According to RPBE ΔSCF on r²SCAN+rVV10 geometries, a C atom (bonded to 3 H and C; 3.0 Å above the adsorbate-free surface's top heavy atom; one of 2 alike) of intact adsorbed AlEt3 on bare NiSi(010), in the setting Pnma, whose b is the shortest axis (coverage 0.89 per nm²) (remark: not checked against measurements; the thin slab distorts; the surface is metastable, as it has a lower form; at best metastable, as a reacted form is lower) has a core-level C 1s binding-energy shift (relative to C bonded to 3 H and C in gaseous AlEt3, after adding the adsorbate-free surface's work function) of -1.58 eV. At the r²SCAN-D4//ωB97X-D3(BJ) level, the gas-phase dissociation AlMe2(SiMe3) → AlMe2 + SiMe3 (remark: not checked against measurements) shows a bond dissociation energy at 0 K of 2.69 eV. According to RPBE on rescaled r²SCAN geometries, the V_Ni–Cl complex in cubic NiAl [Pm-3m] (Cl coordinated by 8 Al and 6 Ni, vacancy formation energy included, Cl referenced to Cl2 gas and removed Ni to elemental Ni) (remark: not checked against measurements) has a solution energy (without zero-point energy) of 3.65 eV and a solution energy (with zero-point energy from r2SCAN) of 3.65 eV. According to optB88-vdW//rev-vdW-DF2, the reaction CoO(Cp)* → CoO* + (Cp)* on Co(0001) (remark: the same calculation in rev-vdW-DF2 missed its lab check; the saddle has no imaginary mode on a rigid slab; the barrier may be far too high, as the path may not begin at the reactant's lowest pose) has an activation barrier from the adsorbed reactant of 0.89 eV. According to RPBE//rev-vdW-DF2, *SiClI3 → *SiClI2 + *I on t-MoSi2(112) (tetragonal phase, Si-terminated) (remark: the saddle is mainly another motion than the bond's breaking; further bonds break past the saddle) has an energy of the transition state relative to the gas-phase reactant of -0.50 eV. At the transition-state theory on rev-vdW-DF2//r²SCAN+rVV10 level, the reaction N-H* + HfCpCl3 → N-Hf(C5H5)Cl2* + HCl (HfCpCl3 = trichloro(cyclopentadienyl)hafnium) on amorphous Si3N4 with 4.3 NH2 and 4.3 NH per nm² (1.16 nm² cell, gas at 10 Pa) (remark: this method missed its lab check on sticking probabilities; its edge-sharing tetrahedra may be unusually reactive; one patch of a glass that a learned potential made; the adsorbed by-product has given its proton to another atom; the slab has a lower form) shows a log10 of the reverse rate constant in s⁻¹ (250 °C) of 11.4. At the PBE0-D3(BJ)/SMD//B3LYP-D4 level, the aqueous cleavage of the Si-O bond of SiF3-OSi(OSiH3)3 (a cluster model of SiO2) by HF with H3O⁺ (3 further explicit waters, etchant at 1 mol/L, its parts already together, associative path) (remark: this method missed its lab check; the change with temperature is unreliable) shows a log10 of the Eyring rate per bond in s⁻¹ (80 °C, 1 mol/L of preassociated etchant) of 2.3. At the RPBE level, Fe on Au's site in Au [Fm-3m] shows a local magnetic moment of the Fe defect atom along the cell's of 3.22 μB. According to r²SCAN+rVV10, the reaction [C2H3O2]* + MoO2Cl2 → Cl* + [C2H3O2]MoO2Cl* at a full inhibitor layer of acetic acid (bound by AcOH → C2H3O2* + ½ H2; 7.4 per nm²) on bare W(110) (1.48 nm² cell) (remark: not checked against measurements; an unconfirmed saddle) has a transition-state energy (relative to the separated reactants) of 1.16 eV. According to r²SCAN+rVV10, a surface Si atom (bonded to 3 Si, and to O of the adsorbate; 0.4 Å below the adsorbate-free surface's top heavy atom) beside intact adsorbed Si(OEt)4 on clean Si(100)-p(2×2) surface with asymmetric dimers (0.85 nm⁻² coverage) (remark: at best metastable, as a reacted form is lower) has a shortest bond length Si-Si of 2.37 Å, a longest bond length Si-Si of 2.41 Å and a bond length Si-O (to the adsorbate) of 1.87 Å. According to DFT-r2SCAN, an O atom (bonded to 2 Ga and 1 Zn at 1.82 to 1.97 Å) in amorphous In-Ga-Zn oxide (In:Ga:Zn = 1:2:1) (defect-free, quenched sample 2) (remark: such values missed their lab check; a learned potential made the glass) has a quadrupole coupling C_Q of ¹⁷O of 4.71 MHz and a field-gradient asymmetry η of 0.32. At the HSE06 + Boltzmann transport with a constant mean free path level, Nb2SnC MAX phase [P6_3/mmc] (cell and coordinates from the r²SCAN meta-GGA) (remark: not checked against measurements) shows a transverse orbital magnetoresistance Δρ/ρ (averaged over three axes, with field times mean free path at 100 T nm) of 0.60 %, a transverse orbital magnetoresistance Δρ/ρ (averaged over three axes, with field times mean free path at 1000 T nm) of 23 %, a longitudinal orbital magnetoresistance Δρ/ρ (averaged over three axes, with field times mean free path at 100 T nm) of 0.20 % and a longitudinal orbital magnetoresistance Δρ/ρ (averaged over three axes, with field times mean free path at 1000 T nm) of 6.2 %. According to transition-state theory on r²SCAN+rVV10, the reaction O-H* + Ru(acac)2(CO)2 → O-Ru(acac)(CO)2* + Hacac (Ru(acac)2(CO)2 = bis(acetylacetonato)dicarbonylruthenium) at a full inhibitor layer of (dimethylamino)trimethylsilane (bound by SiMe3(NMe2) + H* → SiC3H9* + C2H7N; 2.8 per nm²), less one molecule per cell, on a-SiO2 (4.1 OH/nm²) (A = 1.45 nm², P = 10 Pa) (remark: not checked against measurements; from a constrained structure, not a true saddle; one patch of a glass that a learned potential made; the slab has a lower form; the top may be a constrained point on the way into the layer; with estimated vibrations) has a log10 of the reverse rate constant in s⁻¹ (250 °C) of 5.4 and a log10 of the reaction probability per collision (250 °C) of -15.8. According to DFT-r2SCAN, Al substituting for Sc at the coincidence interface of Al3Sc(111) with Si-terminated 3C-SiC(111) (one antisite in an interface area of 1.16 nm², surface-cell ratio 4:13, relative rotation 13.9°, mismatch accommodated in SiC (4.1%, 4.1%)) (remark: not checked against measurements; an idealized interface, with no sites tried inside the SiC) has a segregation energy from a substitutional site in bulk Al3Sc (negative if bound) (most stable site) of -1.34 eV. According to HSE06 on r²SCAN geometries, an O atom (bonded to 2 In and 1 Ga at 1.84 to 2.13 Å) in amorphous ternary oxide containing indium and gallium in a mole ratio of 2 to 1 (melt-quench model no. 2, without defects) (remark: such values missed their lab check; a learned potential made the glass) has a quadrupole coupling C_Q of ¹⁷O of 3.98 MHz. According to ωB97M-V//ωB97X-D3(BJ), the gas-phase dissociative electron attachment e⁻ + SiMe2I2 → SiMeI2 + CH3⁻ (remark: not checked against measurements) has a thermochemical threshold energy at 0 K of 3.80 eV.